Calculated properties

We ran LAK on r2SCAN geometries on a Zn atom (neighbours O at 1.95, 1.98, 1.99 and 2.09 Å; nearest metal Zn at 2.81 Å; 2.42 Å from the defect) at interstitial H (charge +1; as a hydroxyl; nearest metals Zn at 2.4 Å, Zn at 2.5 Å, Zn at 2.5 Å, Zn at 2.6 Å and Zn at 2.6 Å) in amorphous Ga-Zn oxide (Ga:Zn = 1:5) (remark: such values missed their lab check; a learned potential made the glass) and found that its quadrupole coupling C_Q of ⁶⁷Zn is 23.6 MHz and its field-gradient asymmetry η is 0.50.
We ran DFT-r2SCAN on cleavage on the (0001) plane of hexagonal zinc monosulfide (ZnS) in P63mc (wz, cut across a 2.34 Å interplanar spacing, Zn/S terminations on opposite sides) and found that its rigid separation energy (at a rigid opening of 0.15 Å) is 0.081 J/m², its rigid separation energy (at a rigid opening of 0.3 Å) is 0.266 J/m², its rigid separation energy (at a rigid opening of 0.45 Å) is 0.500 J/m², its rigid separation energy (at a rigid opening of 0.6 Å) is 0.754 J/m², its rigid separation energy (at a rigid opening of 0.64 Å) is 0.822 J/m² and its rigid separation energy (at a rigid opening of 0.8 Å) is 1.092 J/m².
When an ordered monolayer of the amine C10H6F17N (R-NH2 → RNH2*, R = 1H,1H,2H,2H-perfluorodecyl) on adsorbate-free Cu(110) surface (molecular coverage 3.72 nm⁻², 2 per periodic cell) is calculated with r2SCAN+rVV10 on rev-vdW-DF2 geometries (remark: not checked against measurements), the work function of the uncoated surface is 4.56 eV.
When the etch step *HfBr + HBr(g) → *HfBr-Br + H (on 1 O) (HBr splitting its H-Br bond; once the site has reacted with 1 HBr) on pristine amorphous HfO2 surface (simulation cell with a 1.19 nm² cross-section parallel to the surface) is calculated with r2SCAN+rVV10 (remark: not checked against measurements; one patch of a glass that a learned potential made; other bonds change too), the energy of the same dissociation (from the separated reactants to its lowest product found, which may be bonded otherwise than in the equation) is -0.56 eV.
When solid Zr(C15H39N4Si3)(Me) (C15H39N4Si3 has SMILES C[Si](C)(C)[N-]CCN(CC[N-][Si](C)(C)C)CC[N-][Si](C)(C)C) (molecular crystal, space group Pbca, 8 formula units per primitive cell) is calculated with rev-vdW-DF2, the mean Zr-N bond length is 2.211 Å, the mean Zr-C bond length is 2.309 Å, the shortest intermolecular H-H contact is 2.16 Å, the shortest intermolecular C-H contact is 2.78 Å and the shortest intermolecular C-C contact is 3.53 Å.
When a surface Zn atom (bonded to H and 3 O; 1.1 Å below the adsorbate-free surface's top heavy atom) beside intact adsorbed SiH4 on hydroxyl-terminated wurtzite ZnO(0001) with bridging OH at a surface density of 5.6 nm⁻² (surface coverage 0.92 nm⁻²) is calculated with HSE06 ΔSCF on r2SCAN+rVV10 geometries (remark: its lab check passed, but had no case like this; the slab has an unscreened polarization field; the slab's own field lowers the top's lines by roughly 0.2 eV against the substrate's; at best metastable, as a reacted form is lower; a bond of the surface opens), the core-level Zn 2p3/2 binding-energy shift (relative to the substrate's own line) is 0.23 eV.
We ran r2SCAN ΔSCF on an Al atom (bonded to 4 O at 1.75 to 1.82 Å; 3.1 Å into the amorphous Al2O3 from the electrode's outer plane) in a stack of amorphous Al2O3 MIM capacitor with Mo(110) electrodes (remark: atoms' shifts narrowly missed their lab check; one small model of the interface; the stack has a lower, rebuilt form; the shift's zero is unsure by a few tenths of an eV; the frozen core made Al's shifts 12% off in test molecules) and found that its core-level Al 2p binding-energy shift (relative to the mean line 3 to 5.5 Å from the metal in the amorphous Al2O3) is 0.03 eV.
We ran r2SCAN on r2SCAN+rVV10 geometries on a free-standing (-111) film of 6 cation layers cut from monoclinic (P21/c) ZrO2 (with 2 H2O taken up on each face, doped with 2 Y for Zr and 1 O vacancy per 44 Å² cell, dopants in the second cation layer) (remark: not checked against measurements) and found that its solution energy (taking up bixbyite Y2O3 and giving off monoclinic ZrO2) is 0.496 eV per Y.
When adsorbed SiCl(CH3)3 on the bare (100) facet of NiO (undissociated, 0.73 molecules/nm²) is calculated with HSE06-D3//r2SCAN+rVV10 (remark: not checked against measurements; no Hubbard U), the adsorption energy (negative if bound) is -0.79 eV.
We ran DFT-PBEsol on the Co adatom on pseudomorphic 2 ML Rh/Ru(0001) (remark: not checked against measurements; the added element's arrangement is assumed) and found that its hopping diffusion barrier in the easiest direction is 0.293 eV.
When gaseous WHEt5 (name: pentaethylhydridotungsten) is calculated with G0W0@ωB97X-D3(BJ)//ωB97X-D3(BJ) (remark: not checked against measurements), the binding energy of occupied level 1 (counted from the highest, with levels of like energy grouped) is 8.6 eV, the binding energy of occupied level 2 (counted from the highest, with levels of like energy grouped) is 8.9 eV, the binding energy of occupied level 3 (counted from the highest, with levels of like energy grouped) is 9.2 eV, the binding energy of occupied level 4 (counted from the highest, with levels of like energy grouped) is 9.7 eV, the binding energy of occupied level 5 (counted from the highest, with levels of like energy grouped) is 10.8 eV and the binding energy of occupied level 6 (counted from the highest, with levels of like energy grouped) is 11.7 eV.
When an isolated GaN(100) slab of 8 cation planes built from the B1 (Fm-3m) phase (2×2 slab model with a 36 Å² cross section, 2 H2O added to each of its two faces) is calculated with LDA on r2SCAN+rVV10 geometries (remark: not checked against measurements), the energy of the crystal that it was cut from relative to the bulk wurtzite (P63mc) phase is 872.5 meV per cation.
We ran DFT-HSE06 on hafnium-site titanium next to a missing oxygen atom in hafnon (hafnium(IV) silicate) (charge -2, spin 1, about Cs symmetry, nucleus: O with 1 Si at 1.58 Å and 1 Hf at 1.99 Å, 2.89 Å from the atom with the most spin) and found that its net p spin on the atom (in its PAW sphere) is 0.005 electrons.
We ran r2SCAN+rVV10 on the reaction BH2* + H* → BH* + H2(g) (elimination from an adsorbed fragment; the group's H leaves with the other site's H, and its B atom bonds to that site) at two bonded surface atoms (Ge-BH2 and Ge-H) on otherwise H-covered Ge(110) (1.36 nm² cell) (remark: other bonds change too) and found that its length of the new B-Ge bond in the product is 2.02 Å.
We ran HSE06 ΔSCF on an O atom (bonded to 2 Si at 1.60 to 1.63 Å with an angle of 120°; at the interface) in a stack of SiO2 on 3C-SiC(001) (remark: atoms' shifts narrowly missed their lab check; one small model of the interface) and found that its core-level O 1s binding-energy shift (relative to the mean line inside the amorphous SiO2) is -0.83 eV.
We ran DFT (LDA) on a bilayer of α-In2Se3-type In2Te3 (fourfold side down) on α-In2Se3-type In2Te3 (fourfold side up) sliding from AcBbA BaAcB to AcBbA CbBaC stacking (atomic planes listed from the bottom, A/B/C for anions and a/b/c for cations) (remark: not checked against measurements; the LDA lacks long-range dispersion) and found that its interlayer binding energy (in AcBbA CbBaC stacking) is 11.80 meV/Å².
When Co on Y's site in cubic Y2O3 in Ia-3 (on the Y site with 6 O neighbours at a mean 2.28 Å, net spin 6 μB at charge +2 and 5 μB at charge +1, in a metastable form at charge +1) is calculated with HISS (remark: the same atoms are lower as another defect; the spin is unsure; a lower electronic state was found; such values missed their lab check), the vertical emission energy if radiative (electron capture at charge +2) is 3.86 eV.
We ran HSE06 ΔSCF on r2SCAN+rVV10 geometries on an N atom (in C4H10N; bonded to 2 C, and to Si of the surface) of reacted SiH2(NEt2)2 (split into C4H12NSi (on Si) and C4H10N (on Si)) on adsorbate-free Si(100) with buckled Si-Si dimers in a p(2×2) arrangement (surface coverage 0.42 nm⁻²) (remark: not checked against measurements; other products may be lower) and found that its core-level N 1s binding-energy shift (relative to N bonded to 2 C and Si in gaseous SiH2(NEt2)2) is -0.76 eV.
When N2* on CH2CHCH2-precovered Rh(111), 3.0 CH2CHCH2 nm⁻² (1.01 nm² of surface per periodic cell) is calculated with rev-vdW-DF2, the shortest bond from adsorbate N to surface Rh is 1.90 Å and the N-N bond length within the adsorbate is 1.12 Å.
When a palladium interstitial defect in wurtzite cadmium(II) selenide is calculated with G0W0 from r2SCAN + r2SCAN+rVV10 relaxation energies (remark: a lower state may be missing; spin-orbit coupling matters here, and is left out; less sure for a partly filled d or f shell; not converged with the cell's size; not checked against measurements), the transition level above valence band (+1/0) is 0.73 eV.
We ran DFT-r2SCAN on phosphorus-site carbon next to phosphorus-site selenium in indium monophosphide (InP) (charge 0, Cs symmetry, local vibrational mode: the highest of 3, mainly a stretch of In-C) and found that its harmonic wavenumber is 549 cm-1, its harmonic wavenumber (64-site cell, one k-point) is 548 cm-1 and its harmonic wavenumber (¹³C in place of ¹²C at the defect's C) is 528 cm-1.
When oxygen-site fluorine in rhombohedral perovskite lanthanum aluminium oxide is calculated with r2SCAN with HSE06 band edges (remark: a further charge may be stable; this method missed its lab check), the highest stable charge is 1 e and the lowest stable charge is 0.00 e.
We ran r2SCAN+rVV10 on rescaled r2SCAN geometries on P trapped at a vacancy of Ti in orthorhombic titanium monosilicide (TiSi) in Pnma (2 Si and 6 Ti around P, a single Si shifted from its regular site to one normally occupied by Ti, counting the energy to form the vacancy, P uptake from PH3 giving off H2, removed Ti placed in a pure Ti reservoir) (remark: not checked against measurements) and found that its solution energy (without zero-point energy) is 3.50 eV and its solution energy (with zero-point energy from r2SCAN) is 3.31 eV.
When the intermediate in the aqueous oxidation of the Si-Si bond of SiF3-Si(SiH3)2GeH3 (a cluster model of SiGe) by peracetic acid (3 further explicit waters, etchant at 1 mol/L, multistep oxidation; at this point: adduct) is calculated with ωB97M-V/SMD//B3LYP-D4, the Si-Si Wiberg bond order (bond to the leaving group) is 0.82, the intrinsic atomic orbital charge on the central Si is 1.68 e, the intrinsic atomic orbital charge on the leaving Si is -0.22 e and the Si-O Wiberg bond order (new bond) is 0.55.
When arsenic-site sulfur next to a missing gallium atom in gallium monoarsenide (GaAs) (charge -1, spin 1/2, about Cs symmetry, nucleus: Ga with 4 As at 2.46 to 2.50 Å, 2.47 Å from the atom with the most spin, mean of 2 alike) is calculated with DFT-HSE06 (remark: the isotropic part lacks core polarization), the isotropic ⁶⁹Ga hyperfine coupling a is 28.9 MHz and the axial ⁶⁹Ga hyperfine coupling b (A∥ = a + 2b) is 11.1 MHz.
We ran DFT-r2SCAN on Cd on Zr's site in ZrSiO4 in I41/amd and found that its unpaired electrons (charge 0) is 0.0, its unpaired electrons (charge -1) is 1 and its unpaired electrons (charge -2) is 0.0.
We ran PBEsol ΔSCF on r2SCAN+rVV10 geometries on a C atom (bonded to 3 H and N; one of 4 alike) of intact adsorbed Zr(NEtMe)4 on clean (100)-oriented MgO surface (surface coverage 0.71 nm⁻²) (remark: not checked against measurements) and found that its core-level C 1s binding-energy shift (relative to C bonded to 3 H and N in gaseous Zr(NEtMe)4, a mean over 4 such atoms) is -0.84 eV.
When a boron-on-nitrogen antisite next to a nitrogen-on-boron antisite in h-boron nitride (experimental lattice constants, q = 0) is calculated with DFT-r2SCAN (remark: such values missed their lab check), the initial-state N 1s binding-energy shift from the perfect crystal (one atom 3.2 Å from the defect's centre) is -0.54 eV.
We ran r2SCAN-D4//ωB97X-D3(BJ) on the precursor complex in the gas-phase ligand metathesis of BBr3 with Al(C2H5)3 giving BBr2CH2CH3 and Al(C2H5)2Br (S = 0) (remark: not checked against measurements) and found that its enthalpy at 298 K relative to the separated reactants is -24.8 kJ/mol.
When an isolated slab with 8 metal-atom layers built from bulk P42/nmc Hf0.5Zr0.5O2 in the (112) orientation (indices in the a, b, c = 3.6, 3.6, 5.2 Å setting, Hf/Zr alternating plane by plane, after adsorption of 2 H2O per side per 37 Å² cell) is calculated with PBEsol on r2SCAN+rVV10 geometries (remark: the same calculation in r2SCAN+rVV10 missed its lab check; it may have no barrier to the lower form; only metastable), the surface energy (mean of both faces, relative to the crystal and free H2O at 0 K) is 0.15 J/m².
When the reaction O-SnI3* + H2O → O-SnI2(OH)* + HI (co-reactant's ligand exchange; following O-H* + SnI4 → O-SnI3* + HI; the grafted Sn is bonded to one O of the surface) on (101) surface of α-cristobalite SiO2 with 4.9 Q³ silanols per nm² (calculated in a cell of 1.63 square nanometers) is calculated with transition-state theory on rev-vdW-DF2//r2SCAN+rVV10 (remark: r2SCAN+rVV10 missed its lab check on barriers; the products lie above the transition state; the saddle may be that of another motion), the log10 of the rate constant of crossing the barrier in s⁻¹ (from the adsorbed state, 300 °C) is 3.3 and the log10 of the rate constant of crossing the barrier in s⁻¹ (from the adsorbed state, 400 °C) is 4.5.
We ran DFT-r2SCAN on yttrium-site rhenium in rhombohedral yttrium oxide fluoride and found that its distance from the Re atom to its nearest neighbour, O (charge -1) is 1.97 Å, its displacement of the Re atom from the lattice site (charge -1) is 0.98 Å, its distance from the Re atom to its nearest neighbour, O (charge -2) is 2.01 Å, its displacement of the Re atom from the lattice site (charge -2) is 1.13 Å, its distance from the Re atom to its nearest neighbour, O (charge -3) is 2.07 Å and its displacement of the Re atom from the lattice site (charge -3) is 1.23 Å.